1. AlGa₂Ni₃ (110) surface in P4/mmm, 6.1 Å thick: HSE06 theoretical band gap Eg 0.00 eV